Mo4Nb (P-1) by BLYP → density of states within about 0.4 eV of the Fermi level 0.575 states/eV per atom
Rb2ZrBr6 (I4/m) by GW (G0W0@HSE06) → theoretical smallest direct gap 5.326 eV
La2PtNiB2N2 (P-4m2) by PBEsol → volume 13.4 Å³/atom
GaZnHfMg (Pmmm), biaxial ε_∥ = +1.5%, (010) plane by HSE06 (remark: without LO-TO splitting) → highest zone-center phonon 288 cm-1
PtSnS3Se (Cm), uniaxial strain ε = +2% along [001] by r²SCAN+D3(BJ) → lowest optical phonon at the zone centre (negative if imaginary) 93.47 cm⁻¹
Pb2AcNaSe4 (I4/mmm) by PBEsol → volume 28.8 Å³/atom
ZnMgO2 (Pmmn), ε_biax = +3% in the (100) plane, all other strains zero by PBEsol → energy relative to the unstrained cell 19.99 meV/atom, mean in-plane stress, positive in tension 10.85 GPa
BeZn3S4 (I-42m) by SG4 → hole mass (harmonic mean over directions) 0.422 m_e, shear modulus (Hill average) 39.14 GPa, Young's modulus (Hill average) 101.5 GPa, elastic constant C11 116.8 GPa, elastic constant C12 66.49 GPa
KCsPH (P3m1) by LDA (remark: doubtful: it relaxed to a cell whose proportions differ from the given one's by over 8%; without LO-TO splitting) → highest zone-center phonon 2049 cm-1
Mg4ZnS2Se3 (Imm2), +0.75% biaxial strain in the (001) plane by PET-MAD-S 1.6 (machine-learned potential) → volume 24.2 Å³/atom
SnHgAg2S4 (I-42m), uniaxial strain ε = -0.5% along [001] by HSE06 → theoretical smallest direct gap 1.004 eV, energy relative to the unstrained cell 0.060 meV/atom, uniaxial stress, positive in tension -0.155 GPa [experiment: unstrained SnHgAg2S4 (wurtzite-stannite, Pmn21): band gap = 1.32 eV]
Au3Na2CsBr6 (C2/m) by MS-B86bl → theoretical band gap 3.26 eV
Al2SSe2 (Cc), ε_biax = +2% in the (010) plane, all other strains zero by r2SCAN → lowest optical phonon at the zone centre (negative if imaginary) 72.79 cm⁻¹, mean electronic relative permittivity 4.864, long-wavelength refractive index (mean over directions) 2.205
AlZnAsS (R3m), biaxial ε_∥ = -3.6%, (0001) plane by MACE-MPA-0 (machine-learned potential) → volume 20.9 Å³/atom
AlInRb2S4 (P2/m) by SevenNet-l3i5 (machine-learned potential) → volume 24.1 Å³/atom
kesterite ZnAg2GeS4 by HSE06 → theoretical band gap 2.16 eV [experiment: ZnAg2GeS4 (tetragonal, I-42m): band gap = 2.5 eV]